{"compound": "Ho5Co2Bi", "space_group": "I4/mcm", "method": "DFT-r2SCAN", "average Bader volume per Ho atom [Å3]": 20.3, "average Bader volume per Co atom [Å3]": 25.9, "average Bader volume per Bi atom [Å3]": 41.0}
{"compound": "C₆H₇O₃F", "space_group": "P1, #1", "method": "r2SCAN+rVV10", "average Bader volume per C atom [Å3]": 6.9, "average Bader volume per H atom [Å3]": 5.7, "average Bader volume per O atom [Å3]": 13.0, "average Bader volume per F atom [Å3]": 14.4}
{"compound": "GeIrMg", "space_group": "P6̄2m, #189", "method": "DFT-r2SCAN", "average Bader volume per Mg atom [Å3]": 5.5, "average Bader volume per Ir atom [Å3]": 23.7, "average Bader volume per Ge atom [Å3]": 18.5}
{"compound": "Ca2YZrAs4", "space_group": "P2/m", "method": "DFT-r2SCAN", "average Bader volume per Ca atom [Å3]": 14.0, "average Bader volume per Y atom [Å3]": 15.3, "average Bader volume per Zr atom [Å3]": 14.8, "average Bader volume per As atom [Å3]": 34.3}
{"compound": "Sr3IrZn2", "space_group": "Pnma", "method": "DFT-r2SCAN", "average Bader volume per Sr atom [Å3]": 24.0, "average Bader volume per Ir atom [Å3]": 35.4, "average Bader volume per Zn atom [Å3]": 36.5}
{"compound": "Ga₁₂MnY₃", "space_group": "P4/mmm, #123", "method": "DFT-r2SCAN", "average Bader volume per Y atom [Å3]": 15.2, "average Bader volume per Mn atom [Å3]": 13.4, "average Bader volume per Ga atom [Å3]": 19.5}
{"compound": "Ca6Ni2In", "space_group": "Immm", "method": "DFT-r2SCAN", "average Bader volume per Ca atom [Å3]": 18.6, "average Bader volume per Ni atom [Å3]": 36.4, "average Bader volume per In atom [Å3]": 61.5}
{"compound": "CH₄FMgNa₃O₇P₂", "space_group": "P2₁/m, #11", "method": "r2SCAN+rVV10", "average Bader volume per F atom [Å3]": 14.7}
{"compound": "Ag₂CuSe₄Te", "space_group": "I4̄, #82", "method": "r2SCAN+rVV10", "average Bader volume per Ag atom [Å3]": 23.2, "average Bader volume per Cu atom [Å3]": 14.9, "average Bader volume per Te atom [Å3]": 28.7, "average Bader volume per Se atom [Å3]": 29.2}
{"compound": "Ru₄YZr₃", "space_group": "R3̄m, #166", "method": "DFT-r2SCAN", "average Bader volume per Y atom [Å3]": 13.4, "average Bader volume per Zr atom [Å3]": 13.3, "average Bader volume per Ru atom [Å3]": 22.4}
{"compound": "B₄HfTa₅", "space_group": "P4/m, #83", "method": "DFT-r2SCAN", "average Bader volume per Hf atom [Å3]": 13.2, "average Bader volume per Ta atom [Å3]": 14.1, "average Bader volume per B atom [Å3]": 11.2}
{"compound": "Tl5ICl4", "space_group": "C2/m", "method": "r2SCAN+rVV10", "average Bader volume per Tl atom [Å3]": 31.8, "average Bader volume per I atom [Å3]": 48.0, "average Bader volume per Cl atom [Å3]": 31.8}